Simulation summary

| crystal | case | method | Mo-O bond length in the transition state (breaking bond) [angstrom] | ν_imag of the transition state (magnitude, slab frozen) [cm-1] | net QTAIM charge on the adsorbate in the transition state [e] | zero-point energy contribution to the forward activation barrier [eV] |
|---|---|---|---|---|---|---|
| dissociation of adsorbed MoO₂Br₂ into adsorbed MoOBr₂ and O on Al-precovered Mo(321) (5.4 Al atoms per nm²) | 1.11 nm² cell | rev-vdW-DF2 | 2.97 | 106 | -3.60 | -0.02 |